DFT results

Rb2BaInSb2 [Pmc21] was studied in r²SCAN+rVV10, where its Ba-5d N(EF) per eV per Ba atom equals 0.16, its In-5s N(EF) per eV per In atom equals 0.23, its In-5p N(EF) per eV per In atom equals 0.25, its Sb-5s N(EF) per eV per Sb atom equals 0.023 and its Sb-5p N(EF) per eV per Sb atom equals 0.32. Within r2SCAN, Mg₄Ag₃Ga₂ [C2/m] is found to have a mean Bader effective charge QB of Mg of 1.54 e, a mean Bader effective charge QB of Ag of -1.23 e and a mean Bader effective charge QB of Ga of -1.24 e. Hf2Nb4In3C3 [C2/c] was studied in r2SCAN, where its formation energy from the elements equals -0.63 eV atom⁻¹. CaNiSn [C2/m] was studied in r2SCAN, where its distance between the nearest nickel and tin atoms equals 2.50 Å and its distance between the nearest calcium and nickel atoms equals 2.73 Å.